NbCu$_{2}$ (Immm); LAK (remark: doubtful: the k-mesh, or the interpolation on it, may be too coarse); DOS within ~0.2 eV of E$_{F}$ 0.434 states/eV per atom; average electron speed at the Fermi level 4.191 10⁵ m/s